When monoclinic HfO2, space group P21/c, with Si on 6.25% and Ti on 6.25% of cation sites (unstressed, disorder represented by a single Hf28Si2Ti2O64 quasirandom cell) is calculated with r2SCAN+rVV10 (remark: not checked against measurements; the polar phase is strongly distorted; a more distorted form of the stress-free monoclinic phase is lower), the energy above the polar orthorhombic phase (Pca2_1) is -30.0 meV per formula unit.
We ran DFT-r2SCAN on Ge on Y's site next to Si on Y's site in cubic Y2O3 in Ia-3 (in its lowest form at each charge) (remark: not checked against measurements) and found that its relaxation volume ΔV_rel of the 0 charge state is -9.0 Å3, its minimum dE_f/dε over defect orientations for biaxial tensile strain in the (001) plane, charge state 0 is 34 meV/%, its biaxial strain coefficient of the defect formation energy ((001) plane, tensile positive), highest value over all orientations, charge state 0 is 114 meV/%, its lowest slope of formation energy vs. tensile strain among defect orientations, uniaxial stress along [110], charge 0 is 2 meV/% and its strain derivative of the defect formation energy for uniaxial stress along [110] (tensile strain positive), charge state 0, maximum over defect orientations is 70 meV/%.
We ran r2SCAN+rVV10 on non-polar orthorhombic (Pbcn) HfO2 with N on 1.56% of the anion sites and H on 1.56% of the anion sites (no external stress, supercell composition Hf32O62NH) (remark: not checked against measurements) and found that its energy above the polar orthorhombic phase (Pca2_1) is 79.2 meV per formula unit.
We ran HISS on an O vacancy with added 2 H near the interface of Al2O3 on As-terminated In0.5Ga0.5As(001) (1.0 Å into the amorphous Al2O3 from interface 1, the upper As-terminated (001) face of In0.5Ga0.5As against Al2O3) (remark: one site in one model; one charge is only metastable; the passivant doesn't stay bonded at the defect; includes a wider rearrangement of the stack; the same calculation in HSE06 missed its lab check) and found that its thermodynamic charge transition level ε(+2/0) referenced to the In0.5Ga0.5As valence band maximum is -0.79 eV.
When the recoil ejection of Cl from the surface of initially bare cubic TaN(100), then modified (added Cl: 7.8 per nm²) (outward normal impulse on an outermost chlorine atom bound to 1 surface tantalum atom, 0.77 nm² simulation cell at 0 K) is calculated with r2SCAN molecular dynamics (remark: not checked against measurements; may be off, as the trajectory didn't conserve energy well; the fragment may still share charge with the slab where its flight was stopped; r2SCAN probably overstates the slab's magnetism; from the kinematics of one elastic head-on hit from behind, so not a sputtering threshold), the E_min for He ions to deliver the threshold recoil is 11.2 eV, the E_min for Ne ions to deliver the threshold recoil is 4.41 eV, the E_min for Ar ions to deliver the threshold recoil is 4.09 eV, the E_min for Kr ions to deliver the threshold recoil is 4.88 eV, the E_min for Xe ions to deliver the threshold recoil is 6.09 eV and the incident e⁻ energy at the onset of ejection by direct momentum transfer is 62.1 keV.
When one additional H atom incorporated in an amorphous Ru80P20 matrix (in one cell, at the highest saddle of the easiest endless path, with nearby atoms Ru 1.74, Ru 1.76, Ru 1.83, Ru 2.10, Ru 2.21 Å away) is calculated with DFT-r2SCAN (remark: a learned potential made the glass), the imaginary vibrational frequency of H in the fixed host, lowest of three modes is 544 cm^-1, the frozen-host H vibrational frequency ν2 (second of three in ascending order) is 1228 cm^-1 and the vibrational frequency ν_max of H (highest of 3 modes, fixed host) is 1514 cm^-1.
We ran DFT-PBEsol on Cu on the Ni sublattice at the Σ3 (111)[1-10] symmetric tilt GB of CaF2-type NiSi2 (Γ = 1/0.88 atoms/nm²) (remark: not checked against measurements) and found that its change in ideal work of separation per segregant atom, Rice-Wang thermodynamic model, segregant at its most favourable site on either fracture surface (negative if embrittling) is 0.32 eV.
We ran DFT-r2SCAN on the V_Mg–Al_Mg pair in MgO (q = -1) (remark: such values missed their lab check) and found that its initial-state O 1s core-level shift (CLS) in binding energy vs. pristine bulk, mean over 2 atoms 1.5 Å from the defect centre is -0.62 eV, its initial-state O 1s core-level shift (CLS) in binding energy vs. pristine bulk, mean over 2 atoms 2.5 Å from the defect centre is 0.11 eV, its initial-state O 1s core-level shift (CLS) in binding energy vs. pristine bulk, mean over 2 atoms 2.7 Å from the defect centre is -1.23 eV, its initial-state O 1s core-level shift (CLS) in binding energy vs. pristine bulk, mean over 2 atoms 3.3 Å from the defect centre is -0.02 eV and its initial-state O 1s core-level shift (CLS) in binding energy vs. pristine bulk, mean over 2 atoms 3.4 Å from the defect centre is -1.21 eV.
We ran rev-vdW-DF2 on the band of the Mo-O stretch of O bonded to Mo (one mode per cell) at the reacting site after the step O-H* + MoO2Cl2 → O-MoO2Cl* + HCl on OH-terminated monoclinic HfO2(001) (7.6 bridging OH nm⁻²) (simulation cell of 1.1 nm²) (remark: the product may have lower forms) and found that its average bond length for the stretching mode is 1.702 Å.
We ran DFT-r2SCAN on an O atom (neighbours Ga at 1.87 Å (which has 4 O), Zn at 1.96 Å (4 O), In at 2.12 Å (5 O), Zn at 2.20 Å (5 O); 2.83 Å from the defect) at an O vacancy holding one H (charge +1; as H on metal; the missing O was bonded to 2 In and 1 Ga; nearest metals In at 2.1 Å, In at 2.3 Å, Ga at 2.7 Å, Zn at 3.0 Å and Ga at 3.2 Å) in amorphous indium gallium zinc oxide with an atomic ratio of In:Ga:Zn = 2:1:3 (remark: not checked against measurements; a learned potential made the glass; includes a lasting rearrangement of the glass; without the cell's charged background, about 0.2 eV higher per unit of positive charge; with the core hole its sign may differ) and found that its O 1s binding energy shift in the initial-state approximation, relative to the O mean in the pristine film is 0.04 eV and its O 1s binding energy shift in the initial-state approximation, relative to the same atom without the defect is 0.39 eV.
When the N_O–N_O pair in zircon (ZrSiO4) (charge +1, spin 1/2, about C1 symmetry, nucleus: O with 1 Si at 1.61 Å and 2 Zr at 2.15 to 2.31 Å, 2.83 Å from the atom with the most spin) is calculated with r2SCAN on HSE06 geometries (remark: a lower, rearranged state exists; in a test radical the isotropic part was over 25% off the all-electron value), the isotropic ¹⁷O hyperfine constant A_iso is -4.47 MHz and the anisotropic ¹⁷O hyperfine coupling constant b (A∥ = a + 2b) is -3.30 MHz.
We ran harmonic transition-state theory on optB88-vdW//rev-vdW-DF2 on the reaction Ru(cod)(CO)3* → Ru(CO)3* + cod* on Ru(0001) precovered with 10.1 H per nm² (1.59 nm² cell, cod: 1,5-cyclooctadiene) (remark: the same calculation in rev-vdW-DF2 missed its lab check on clean surfaces' barriers; a bond is so stretched that an adsorbate may be little more than its pieces; a ligand is bound by another atom than usual; the search may have missed a lower arrangement of the layer; only an estimate, as no saddle converged; may be too fast, as any rise to the separated fragments isn't counted) and found that its log10 of the rate constant of the forward reaction in s⁻¹ at 200 °C is -12.0, its log10 of the rate constant of the forward reaction in s⁻¹ at 300 °C is -7.4 and its log10 of the rate constant of the forward reaction in s⁻¹ at 400 °C is -4.1.
We ran HSE06 (partly with r2SCAN force constants) + T-matrix and Boltzmann transport on Se_C in C in Fd-3m (q = +1, S = 1/2, no scattering by free electrons or holes) (remark: the same calculation in r2SCAN missed its lab check on dopants that give free carriers; leaves out scattering by the defect's spin or reorientation; rough, as it's largely extrapolated to long waves; from a small supercell, whose images affect the defect strongly) and found that its phonon heat conductivity for 1 × 10²¹ defects per cubic centimeter at room temperature is 106 W/m-K.
We ran B3LYP-D4/C-PCM with no outer waters on VF5(H2O)⁻ (aq) (octahedrally coordinated, doublet spin state) and found that its maximum harmonic vibrational wavenumber is 3817 cm^-1.
When the 91 O atoms in amorphous indium gallium zinc oxide with an atomic ratio of In:Ga:Zn = 2:1:2 (non-defective cell, melt-quench realization 7) is calculated with DFT-r2SCAN (remark: such values missed their lab check; a learned potential made the glass), the overall mean magnitude of the ¹⁷O NMR quadrupolar coupling C_Q is 3.23 MHz, the average absolute ¹⁷O NQCC (C_Q) across the 31 sites bonded to 3 metal cations is 4.49 MHz and the average absolute ¹⁷O NQCC (C_Q) across the 60 sites bonded to 4 metal cations is 2.58 MHz.
We ran DFT-r2SCAN on C_As in AlAs (charge -1, Td symmetry, local vibrational mode: the 2nd highest of 4, mostly of atoms other than the defect's C, 3-fold degenerate, in a phonon gap) (remark: its lab check passed, but had no case like this) and found that its harmonic vibrational wavenumber is 310 cm^-1 and its harmonic mode frequency ω (64-site supercell, Brillouin zone sampled at one point) is 310 cm^-1.
When an N dangling bond (backed by two Si) with added F near the interface of Si3N4 on the polar faces of GaN (2.7 Å into the amorphous Si3N4 from interface 1, the Ga face, (0001), of GaN against Si3N4) is calculated with DFT-r2SCAN (remark: one site in one model; the site was built around H, so may be tight; a lower structure may be missing; the passivant doesn't stay bonded at the defect; the defect moves or rebonds away from this site; not checked against measurements), the energy of reaction for passivation, with the atomic chemical potential fixed by F2 molecules and EF at the centre of the GaN band gap (negative if energy is released) is -1.64 eV and the ΔE_pass for HF → 1/2 H2 passivation (exothermic < 0), EF at midgap of GaN is 1.17 eV.
We ran r2SCAN-D4//ωB97X-D3(BJ) on the gas-phase ligand exchange RuH2(O)F2 + SiH4 → RuH3(O)F + SiH3F (remark: not checked against measurements; a species has a lower, rearranged form) and found that its enthalpy barrier at 298 K with respect to the free reactants on the singlet potential energy surface is 16.9 kJ/mol.
When interstitial H atom in the vicinity of the a-Y2O3/a-SiO2 interface (on the a-Y2O3 side, 3.7 Å from interface 1, bonds: 1 O at charge +1, 3 Y at charge -1) is calculated with HISS (remark: one site in one model; shallow levels aren't counted; includes a wider rearrangement of the stack; its depth differs with its charge), the q(EF = E_VBM), a-Y2O3 is 1 e and the stable charge state at the CBM of amorphous Y2O3 is -1 e.
We ran LAK with a full core hole on r2SCAN geometries on an O atom (neighbours Ga at 1.85 Å (which has 4 O), Zn at 1.97 Å (3 O), Zn at 2.04 Å (5 O), Zn at 2.21 Å (4 O); 2.92 Å from the defect) at an O vacancy (charge 0; the missing O was bonded to 1 Ga and 3 Zn; nearest metals Ga at 1.6 Å, Zn at 1.6 Å, Zn at 2.1 Å, Zn at 2.4 Å and Ga at 3.4 Å) in amorphous indium gallium zinc oxide with an atomic ratio of In:Ga:Zn = 1:3:6 (broadened by 1 eV, energy scale aligned to the experimental peak of ZnO) (remark: such values missed their lab check; a learned potential made the glass) and found that its O K-edge absorption onset at a cross section of 0.25 Mb is 531.97 eV, its spectral centroid Ec of the oxygen K-edge absorption in the range 528 to 548 eV is 538.85 eV, its energy of the 1st of 4 peaks in the oxygen K-edge X-ray absorption spectrum is 535.1 eV, its O K-edge absorption peak energy (2nd of 4 peaks) is 537.6 eV, its hν at O K-edge XAS peak 3 of 4 is 543.2 eV and its oxygen K-edge absorption peak energy (4th of 4 peaks) is 546.3 eV.
We ran harmonic transition-state theory on optB88-vdW//rev-vdW-DF2 on decomposition of AlH(CH3)2* to Al(CH3)2* + H* on Al/Ni-terminated NiAl(110) preloaded with 3.7 (Cp)/nm² (A = 1.64 nm²) (remark: the same calculation in rev-vdW-DF2 missed its lab check on clean surfaces' barriers; the layer rearranges into a higher form than its reference, and a lower one may exist; any barrier to entering the layer is left out) and found that its log10 of the reactive uptake coefficient at 300 °C, excluding site blocking by the layer is 0.0.
When an O atom (bonded to 1 Ga and 3 Zn; 3.27 Å from the defect) at an O vacancy holding one H (charge -1; as H on metal; the missing O was bonded to 1 Ga and 2 Zn; nearest metals Ga at 1.6 Å, Zn at 1.7 Å, Zn at 2.3 Å, Zn at 3.1 Å and Zn at 3.2 Å) in amorphous In-Ga-Zn oxide (In:Ga:Zn = 1:1:4) is calculated with LAK on r2SCAN geometries (remark: such values missed their lab check; a learned potential made the glass; metals trap two of the electrons, and in HSE06 such forms are almost never as stable as charge +1), the ¹⁷O NMR quadrupolar coupling parameter C_Q is -2.99 MHz.
When the reaction AlH3(N(CH3)3)* → AlH2(N(CH3)3)* + H* on Al-terminated θ-CuAl2(001) precovered with 21.9 Cu per nm² (A = 1.46 nm²) is calculated with optB88-vdW//rev-vdW-DF2 (remark: the same calculation in rev-vdW-DF2 missed its lab check on clean surfaces' barriers; the surface itself rearranges; the layer rearranges into a lower form than its reference; an adsorbed state may be short-lived; it may split as it lands; the layer has a lower arrangement that the search missed; counts from the reactant's rearranged layer; the layer is metastable), the activation barrier relative to the adsorbed reactant is 0.08 eV.
When SiHF3* → SiF3* + H* on Si-terminated HfSi(210) (b < c < a) is calculated with harmonic transition-state theory on RPBE//rev-vdW-DF2, the log10 of the rate constant of the forward reaction in s⁻¹ at 200 °C is 12.5, the log10 of the rate constant of the forward reaction in s⁻¹ at 300 °C is 12.6, the log10 of the rate constant of the forward reaction in s⁻¹ at 400 °C is 12.8, the log10 of the reverse reaction rate per site in s⁻¹ at unit coverages and 300 °C is 12.3 and the log10 of the reaction probability per gas-surface collision at 300 °C is -1.7.
We ran PBE0-D4//rev-vdW-DF2 on solid C9H18N3O6Sb (SMILES CN(C)C(=O)[O][Sb]([O]C(=O)N(C)C)[O]C(=O)N(C)C) (molecular crystal, space group P21/c, Z = 4 in the primitive cell) (remark: the same calculation in rev-vdW-DF2 missed its lab check on differences between like compounds) and found that its molar enthalpy of sublimation at T = 298 K is 129.3 kJ/mol.
When Mn_Sn in rutile SnO2 in P42/mnm (spin-polarized, total moment 3 μB at charge state 0 and 4 μB at charge state -1) is calculated with DFT-r2SCAN (remark: one charge would lose its carrier to a band), the ΔQ (0/-1) is 1.64 amu^½ Å and the maximum atomic displacement between charge states 0 and -1 is 0.16 Å.
When Se substituted for the threefold N of a dangling bond backed by two Si and one Ga, near the interface of Si3N4 with the polar faces of Al0.25Ga0.75N (1.4 Å into amorphous Si3N4 from interface 1 (metal-polar Al0.25Ga0.75N(0001)/Si3N4)) is calculated with DFT-HSE06 (remark: one site in one model; this method missed its lab check), the isotropic hyperfine coupling constant A_iso of the 14N nucleus with the most spin density, charge state +1 is 29.9 MHz.
We ran rev-vdW-DF2 on N2 adsorbed at Ir(111) with 2.5 nm⁻² of pre-adsorbed Me-amd (1.61 nm² cell, Me-amd: N,N'-dimethylacetamidinate) and found that its q_Bader(ads) is -0.31 e, its change in surface work function after adsorption is 0.07 eV and its top harmonic vibrational frequency of the adsorbed species is 2063 cm^-1.
When interstitial F at the Si-terminated NiSi2(111)/N-terminated TiN(111) coincidence interface (area per solute 0.88 nm², supercell with 7:12 surface cells, rotation angle 10.9°, in-plane strains in TiN of -2.8% and -2.8%) is calculated with DFT-r2SCAN (remark: not checked against measurements; an idealized interface, with no sites tried inside the TiN; the fracture surfaces are metastable; the conductor would break within itself first), the EFS^seg, bulk NiSi2 interstitial site to NiSi2 fracture surface (negative if bound) is -4.53 eV.
When polar orthorhombic (Pca21) HfO2 with La on 6.25% of the cation sites and compensating vacancies on 1.56% of the O sites ((111) epitaxial film, biaxial strain of +1%, alloy modelled by one Hf30La2O63 SQS, spatially uniform switching via a tetragonal structure) is calculated with HSE06 on r2SCAN+rVV10 geometries, the calculated E_gap (at the transition state) is 5.01 eV.
When the F_O–C_O pair in low quartz (SiO2) (spin-polarized, total moment 0 μB at charge state +1 and 1 μB at charge state 0) is calculated with DD-r2SCAN (remark: such values missed their lab check), the full width at half maximum of the emission band at 0 K for electron capture at charge +1 is 0.69 eV and the emission FWHM at 0 K for hole capture in charge state 0 is 0.64 eV.
When the transition state of the gas-phase ligand exchange Sc(Me-amd)Cp2 + BH3 → ScHCp2 + BH2N(C(CH3)(NCH3))(CH3) (singlet path, step 2 of 2; Me-amd: N,N'-dimethylacetamidinate) is calculated with ωB97X-D3(BJ), the separation of the boron and nitrogen atoms between which the reaction forms a bond is 1.49 Å and the MBO(B–N) for the bond formed during the reaction is 1.28.